Calculated properties

Q: What does ωB97X-D3(BJ) give for the gas-phase reaction Ru(EtCp)(dmpd) + Si(OH)(NH2)3 → Ru(OSi(NH2)3)(dmpd) + EtCpH (second reactant: a molecular model of a silanol on nitride; surface modeled: silicon nitride; EtCpH: 1-ethylcyclopentadiene, dmpd: 2,4-dimethylpentadienyl)?
A: The first reactant's reacting Ru–C bond length is 2.18 Å, the Ru–C Mayer bond order in the first reactant (reacting bond) is 2.23, the Hirshfeld charge q_Ru in reactant 1 is 0.34 e, the H–O interatomic distance for the bond undergoing reaction in the second reactant is 0.96 Å and the Mayer bond index for the H-O bond that reacts in the second reactant is 0.94.

Q: What does ωB97X-D3(BJ) give for the transition state of the gas-phase reaction Ru(C2H5)Cp(CO)2 + SiH(OSiH3)3 → Ru(Si(OSiH3)3)Cp(CO)2 + C2H6 (singlet path; second reactant: a molecular model of a hydride; surface modeled: silica)?
A: The Ru-C distance (breaking bond) is 2.20 Å, the breaking-bond Ru-C MBO is 0.74, the H-Si distance (breaking bond) is 2.19 Å, the breaking-bond H-Si MBO is 0.10, the forming Ru–Si bond length is 2.29 Å and the Ru–Si Mayer bond order (forming bond) is 1.03.

Q: What does ωB97X-D3(BJ) give for the product complex of the gas-phase protolysis Ru(EtCp)2 + N2H4 → Ru(NH2NH)(EtCp) + EtCpH (singlet; EtCpH: 1-ethylcyclopentadiene)?
A: The r(Ru–C) of the scissile bond is 2.13 Å, the bond order (Mayer) of the Ru–C bond broken on going from reactants to products is 1.41, the r(H–N) of the scissile bond is 2.46 Å, the bond order (Mayer) of the H–N bond broken on going from reactants to products is 0.00, the Ru–N distance (bond formed in the reaction) is 2.05 Å and the MBO(Ru–N) for the bond formed during the reaction is 1.24.

Task: estimate the PBE0-D3(BJ) result for gaseous Ru(CO)4(PF3).
Answer: central-atom-to-ligand Ru-C distance 1.939 Å, central-atom-to-ligand Ru-P distance 2.235 Å, intrinsic atomic orbital charge on the central Ru 0.34 e and Bader partial charge on the Ru centre 0.55 e

Task: estimate the ωB97X-D3(BJ) result for the transition state of the gas-phase reaction Ru(C2H5)Cp(CO)2 + B(OH)(OSiH3)2 → Ru(OB(OSiH3)2)Cp(CO)2 + C2H6 (singlet path, step 2 of 2; second reactant: a molecular model of boron's hydroxyl; surface modeled: silica).
Answer: r(Ru–C) of the scissile bond 2.85 Å, bond order (Mayer) of the Ru–C bond broken on going from reactants to products 0.22, r(H–O) of the scissile bond 2.18 Å, bond order (Mayer) of the H–O bond broken on going from reactants to products 0.00, Ru–O distance (bond formed in the reaction) 2.76 Å and MBO(Ru–O) for the bond formed during the reaction 0.12

Task: estimate the ωB97X-D3(BJ) result for the gas-phase ligand exchange Ru(C2H5)Cp(CO)2 + Si2H6 → RuHCp(CO)2 + CH3CH2SiH2SiH3.
Answer: first reactant's reacting Ru–C bond length 2.13 Å, Ru–C Mayer bond order in the first reactant (reacting bond) 0.91, Hirshfeld charge q_Ru in reactant 1 0.33 e, Si–H interatomic distance for the bond undergoing reaction in the second reactant 1.49 Å, Mayer bond index for the Si-H bond that reacts in the second reactant 0.95 and Hirshfeld partial charge on Si at the reaction site of the second reactant 0.2 e

Task: estimate the ωB97X-D3(BJ) result for gaseous RuEt (name: ethylruthenium) (remark: a species has a lower, rearranged form).
Answer: distance from central Ru to ligand C 2.028 Å

Q: What does ωB97X-D3(BJ) give for gaseous RuMeF3⁻ (quartet, anion of: trifluoro(methyl)ruthenium)?
A: The internuclear separation R(Ru–C) is 2.069 Å, the center-to-ligand d_min(Ru–F) is 1.905 Å, the center-to-ligand d_max(Ru–F) is 1.971 Å, the minimum C-Ru-F angle is 89 °, the maximum bond angle θ(C-Ru-F) is 165 ° and the minimum F-Ru-F angle is 92 °.

Q: What does ωB97X-D3(BJ) give for the transition state of the gas-phase silylation Ru(EtCp)(dmpd) + SiH4 → Ru(SiH3)(dmpd) + EtCpH (singlet path; EtCpH: 1-ethylcyclopentadiene, dmpd: 2,4-dimethylpentadienyl)?
A: The Ru-C distance (breaking bond) is 2.09 Å, the breaking-bond Ru-C MBO is 1.65, the H-Si distance (breaking bond) is 2.24 Å, the breaking-bond H-Si MBO is 0.15, the forming Ru–Si bond length is 2.36 Å and the Ru–Si Mayer bond order (forming bond) is 0.82.

Task: estimate the ωB97X-D3(BJ) result for the product complex of the gas-phase ligand exchange Ru(C2H5)Cp(CO)2 + BH3 → RuHCp(CO)2 + BH2CH2CH3 (spin-zero state).
Answer: r(Ru–C) of the scissile bond 3.71 Å, bond order (Mayer) of the Ru–C bond broken on going from reactants to products 0.00, r(B–H) of the scissile bond 1.51 Å, bond order (Mayer) of the B–H bond broken on going from reactants to products 0.27, Ru–H distance (bond formed in the reaction) 1.63 Å and MBO(Ru–H) for the bond formed during the reaction 0.59

Task: estimate the ωB97X-D3(BJ) result for the transition state of the gas-phase protolysis Ru(EtCp)(dmpd) + HCl → Ru(EtCp)Cl + Hdmpd (singlet path, step 1 of 2; Hdmpd: 2,4-dimethyl-1,3-pentadiene, dmpd: 2,4-dimethylpentadienyl).
Answer: r(Ru–C) of the scissile bond 2.12 Å, bond order (Mayer) of the Ru–C bond broken on going from reactants to products 2.73, r(H–Cl) of the scissile bond 1.83 Å, bond order (Mayer) of the H–Cl bond broken on going from reactants to products 0.38, Ru–Cl distance (bond formed in the reaction) 3.51 Å and MBO(Ru–Cl) for the bond formed during the reaction 0.10

Task: estimate the ωB97X-D3(BJ) result for the product complex of the gas-phase reaction RuCp2 + SiF(OSiH3)3 → RuCpF + Si(OSiH3)3(cyclo[CHCHCHCHCH]) (singlet; second reactant: a molecular model of a fluoride; surface modeled: silica).
Answer: r(Ru–C) of the scissile bond 2.15 Å, bond order (Mayer) of the Ru–C bond broken on going from reactants to products 2.29, r(Si–F) of the scissile bond 2.21 Å, bond order (Mayer) of the Si–F bond broken on going from reactants to products 0.20, Ru–F distance (bond formed in the reaction) 2.07 Å and MBO(Ru–F) for the bond formed during the reaction 0.33

Task: estimate the ωB97X-D3(BJ) result for the gas-phase ligand exchange Ru(dmpd)2 + Al(CH3)3 → Ru(dmpd)(CH3) + Al(dmpd)(CH3)2 (dmpd: 2,4-dimethylpentadienyl).
Answer: first reactant's reacting Ru–C bond length 2.15 Å, Ru–C Mayer bond order in the first reactant (reacting bond) 2.79, Hirshfeld charge q_Ru in reactant 1 0.38 e, Al–C interatomic distance for the bond undergoing reaction in the second reactant 1.96 Å, Mayer bond index for the Al-C bond that reacts in the second reactant 1.05 and Hirshfeld charge of the aluminum atom in the second reactant 0.59 e

Q: What does ωB97X-D3(BJ) give for the transition state of the gas-phase ligand exchange Ru(EtCp)(dmpd) + Al(CH3)3 → Ru(dmpd)(CH3) + Al(EtCp)(CH3)2 (singlet path, step 1 of 2; dmpd: 2,4-dimethylpentadienyl)?
A: The r(Ru–C) of the scissile bond is 2.16 Å, the bond order (Mayer) of the Ru–C bond broken on going from reactants to products is 1.54, the r(Al–C) of the scissile bond is 1.98 Å, the bond order (Mayer) of the Al–C bond broken on going from reactants to products is 0.97, the Ru–C distance (bond formed in the reaction) is 2.77 Å and the MBO(Ru–C) for the bond formed during the reaction is 0.18.

Task: estimate the ωB97X-D3(BJ) result for the gas-phase protolysis Ru(C2H5)Cp(CO)2 + HI → RuCpI(CO)2 + C2H6.
Answer: first reactant's reacting Ru–C bond length 2.13 Å, Ru–C Mayer bond order in the first reactant (reacting bond) 0.91, Hirshfeld charge q_Ru in reactant 1 0.33 e, H–I interatomic distance for the bond undergoing reaction in the second reactant 1.61 Å and Mayer bond index for the H-I bond that reacts in the second reactant 0.99